Formula, Space group, Case, Theory, Result
Sn2GePb2, R-3m, -, HSE06, heat of formation 0.18 eV/atom
Ga2Mg2PN, No. 74, -, HSE06, "near-Fermi-level density of states (DOS, window half-width ≈ 0.4 eV) 0.116 states/eV per atom"
ordered Cs0.5Rb0.5TlHgS2, No. 3, +0.5% (001) biaxial strain, r2SCAN, longest Hg bond length in the first coordination shell 2.342 angstrom
Cs2MoOBr5, I4mm, -1.5% biaxial strain in the (001) plane, HSE06, lattice constant a 7.621 angstrom; unit cell dimension c 11.04 angstrom; calculated density 4.025 g/cc; ⟨d_NN⟩ 2.658 angstrom; minimum first-shell coordination distance d_min of Cs 3.817 angstrom; longest Cs bond length in the first coordination shell 3.911 angstrom